r2SCAN+rVV10 predicts that trigonal ZrWMo₂S₈ (space group P3m1, no. 156) has a N(E) within ~0.4 eV of EF of 0.135 states/eV per atom.
PBEsol predicts that W at the Sc position in tetragonal MgSc₂Al₉ (space group P4/mmm, no. 123) (substituted fraction x = 1/8) has a N(E) within ~0.4 eV of EF of 0.410 states/eV per atom.
SCAN+rVV10 predicts that W at the Mo position (next to 8 Mo and 4 Ni) in tetragonal Mo₉PtNiCu (space group P4mm, no. 99) (substituted fraction x = 1/36) has a N(E) within ~0.4 eV of EF of 0.715 states/eV per atom.
v2-sregTM gives orthorhombic SrRh₂B₂ (space group Fddd, no. 70) a N(E) within ~0.4 eV of EF of 0.239 states/eV per atom.
r2SCAN+D3(BJ) gives Sb at the Ge position in monoclinic Sr₃Ga₂GeSi (space group C2, no. 5) (substituted fraction x = 1/5) a N(E) within ~0.4 eV of EF of 0.296 states/eV per atom.
HSE12 predicts that neutral antisite Pt on the W sublattice (next to 4 Pt, 4 Ru and 4 W) in orthorhombic W₃Ru₃Pt₂ (space group Pmmm, no. 47) (32-atom simulation cell) has a N(E) within ~0.4 eV of EF of 0.364 states/eV per atom.
r2SCAN gives Y6GeP2Se3 (space group P-1) a N(E) within ~0.4 eV of EF of 0.275 states/eV per atom.
r2SCAN gives Au at the Co position (next to 6 Co, 2 Pd and 4 Pt) in tetragonal Co₅Pt₂Pd (space group I4/mmm, no. 139) (substituted fraction x = 1/20) a N(E) within ~0.4 eV of EF of 0.797 states/eV per atom, a spin polarization ratio near the Fermi energy of -67.24 % and a highest spin magnetic moment among all atomic sites of 2.174 Bohr magnetons.
r2SCAN+SOC gives Pb at the Ca position (site 1 of 3) in rhombohedral Ca₅Y₃S₈ (space group R3̄m, no. 166) (substituted fraction x = 1/10) a N(E) within ~0.4 eV of EF of 0.296 states/eV per atom.
PBEsol predicts that Al substituting for Ge (4-fold site) in Ca2Cu4PtGe3 (space group C222) (1 in 9) has a N(E) within ~0.4 eV of EF of 0.402 states/eV per atom.
r2SCAN gives Ruddlesden–Popper Sr₃V₂O₇ (space group I4/mmm, no. 139) a N(E) within ~0.4 eV of EF of 0.329 states/eV per atom.
HSE06 gives Mg substituting for Si (site 1 of 2) in Pt2Si (space group P31m) (1 in 9) a N(E) within ~0.4 eV of EF of 0.212 states/eV per atom.
BEEF-vdW predicts that a neutral Pt-site vacancy (site 3 of 3) in orthorhombic Ti₂RuPt₅ (space group Pbam, no. 55) (32-atom simulation cell) has a N(E) within ~0.4 eV of EF of 0.577 states/eV per atom.
HSE06 gives a neutral F vacancy in CuSbF6 (space group Fm-3m) (32-atom cell) a N(E) within ~0.4 eV of EF of 0.071 states/eV per atom, a spin polarization ratio near the Fermi energy of -87.53 %, a total spin moment ms of the cell of 1 Bohr magnetons and a highest spin magnetic moment among all atomic sites of 0.590 Bohr magnetons.
HSE06 predicts that tetragonal ScHf₂Pt₂ (space group P4/mbm, no. 127) has a N(E) within ~0.4 eV of EF of 0.684 states/eV per atom.
r2SCAN predicts that a neutral native Sn interstitial in tetragonal Mg₄In₄Sn (space group I4/mmm, no. 139) (27-atom simulation cell) has a N(E) within ~0.4 eV of EF of 0.368 states/eV per atom.